formula, space group, functional, absorption of a small sphere in water (400 to 700 nm) [μm²/μm³], absorption of a small sphere in water (700 to 1350 nm) [μm²/μm³]
AgAu2Mg, I4/mmm, r2SCAN meta-GGA, 23, 1.8
Al2NiTb, Cmcm, r2SCAN meta-GGA, 18, 4.8
LaNi2Pt3, P6/mmm, r2SCAN meta-GGA, 15, 3.6
Ge3Sr3Zn2, Cmcm, r2SCAN meta-GGA, 9.8, 2.8
Ag4Sc3Si4, Immm, r2SCAN meta-GGA, 13, 4.8
CoHf6P2, P-62m, r2SCAN meta-GGA, 14, 4.3
PtSr2Zn3, Fmmm, r2SCAN meta-GGA, 30, 8.8
Cu2Sc2Y, Cmcm, r2SCAN meta-GGA, 25, 7.7